With PBEsol, we obtain for Mo2VSi2 (molybdenum vanadium silicide) in #127 (+2.4% biaxial strain in the (001) plane) a computed band-gap energy of 0.00 eV.
With PBEsol+DMFT, we obtain for the Ta-Fe-Pd compound TaFePd4 in #65 a largest paramagnetic-state d-shell local moment at long times of 1.935 μB and a largest instantaneous d-shell magnetic moment of 2.373 μB.
Calculations on In5AlP4As2 in P3m1 with SevenNet-l3i5 (machine-learned potential) yield a heat of formation of -0.27 eV atom⁻¹.
Calculations on tetragonal strontium molybdate(VI) (at 16 GPa) with HSE06 (remark: doubtful: two programs disagree under PBEsol) yield a directionally averaged hole effective mass (harmonic mean) of 2.154 mₑ.
Calculations on BaCu4Se3 (barium copper selenide) in #63 with optPBE-vdW yield a DOS within ~0.4 eV of EF of 0.068 states/eV per atom.
With HSE06, we obtain for InPbSb (indium lead antimonide) in #186 (+3% biaxial strain in the (0001) plane, other dimensions held) (remark: doubtful) a DOS within ~0.2 eV of EF of 0.253 states/eV per atom.
With r2SCAN+rVV10, we obtain for Ta3MoN2 (tantalum molybdenum nitride) in #156 a DOS within ~0.2 eV of EF of 0.495 states/eV per atom.
With PBEsol, we obtain for VCr2GaB4 (vanadium chromium gallium boride) in #47 a mean atomic volume of 8.7 Å^3/atom.
Calculations on titanium orthosilicate in #216 with G0W0+BSE yield a binding energy of the first direct exciton of 2.557 eV, an energy of the lowest optically active exciton of 5.745 eV and a real part of the complex refractive index at 589 nm with excitonic effects of 1.538.
With MACE-MPA-0 (machine-learned potential), we obtain for TiFeBC in #129 (remark: not the ground state) a heat of formation of -0.45 eV atom⁻¹.
Calculations on the Nb-Mo compound NbMo15 in #221 with HSE06 yield a computed band-gap energy of 0.00 eV.
Calculations on MgGaSbS in R3m (on the lattice of CdGaSbS) with r2SCAN yield a computed band-gap energy of 1.15 eV.